Computed values

A Ta dopant on a Zr site in ZrCoSi (Pnma, No. 62) (1 in every 8 substituted) was studied in r²SCAN, where its lattice constant a equals 6.413 Å, its lattice constant b equals 3.810 Å, its lattice constant c equals 7.077 Å, its mean distance from the doped site to its 16 nearest neighbours equals 2.951 Å and its change in volume per atom equals -1.519 %.

A (001)-oriented surface of scheelite-type scandium orthovanadate (I41/a, No. 88) (film thickness 5.3 Å) was studied in HSE06, where its surface energy equals 0.47 J/m2.

A Zr dopant on a Hf site in Hf2Zn (I4/mmm, No. 139) (1 in every 18 substituted) was studied in N12, where its substitution energy equals 0.01 eV.

Within r²SCAN, Tl2PtCl4Br2 (I4/mmm, No. 139) is found to have a formation energy of -0.94 eV/atom.